First-principles data

When the (023) surface plane of monoclinic Y2GeO5 (C2/c, monoclinic) is calculated with r²SCAN, the surface energy is 1.23 J/m^2.

When the (131) surface plane of orthorhombic Ca5Sn2 (Cccm, orthorhombic) is calculated with r²SCAN, the surface energy is 0.59 J/m^2.

When the (111) surface of pyrochlore Y2Hf2O7 (Fd-3m) is calculated with r2SCAN+rVV10 (remark: may be polar), the surface energy is 1.79 J/m^2.

When the (100) surface plane of monoclinic Sr2HfTiO6 (Pc, monoclinic) is calculated with r²SCAN, the surface energy is 1.31 J/m^2.

We ran r2SCAN+rVV10 on the (010) surface plane of orthorhombic K2MgHg2S4 (Ibam, orthorhombic) and found that its surface energy is 0.36 J/m^2.

When the (01-15) surface plane of rhombohedral Ho2ScOs7B2 (R3m, rhombohedral) is calculated with r²SCAN, the surface energy is 2.47 J/m^2.

We ran r²SCAN on the (101) surface of Co2NbAl (I4/mmm) and found that its surface energy is 2.69 J/m^2.

When the (10-1) surface plane of triclinic Tl4SiCS6 (P-1, triclinic) is calculated with r2SCAN+rVV10, the surface energy is 0.24 J/m^2.

We ran r²SCAN on the (221) surface plane of tetragonal Nb3Ru (P4/mmm, tetragonal) and found that its surface energy is 2.44 J/m^2.

When the (001) surface of YRhO3 (Pnma) is calculated with r²SCAN (remark: may be polar), the surface energy is 2.13 J/m^2.

When the (20-1) surface plane of monoclinic Sm2O2(CO3) (C2/c, monoclinic) is calculated with r²SCAN (remark: may be polar), the surface energy is 1.13 J/m^2.

We ran r²SCAN on the (321) surface plane of cubic Fe3Co4Al (Im-3m, cubic) and found that its surface energy is 2.89 J/m^2.

When the (10-10) surface plane of trigonal Ir4Cu2Ga9 (P31m, trigonal) is calculated with r²SCAN, the surface energy is 1.28 J/m^2.

When the (112) surface plane of tetragonal ZnCN2 (I-4m2, tetragonal) is calculated with r²SCAN, the surface energy is 0.66 J/m^2.

We ran r²SCAN on the (110) surface plane of tetragonal B2CS (I-42d, tetragonal) and found that its surface energy is 1.69 J/m^2.

When the (103) surface of SmCo2Si2 (I4/mmm) (no spin) is calculated with r²SCAN, the surface energy is 1.82 J/m^2.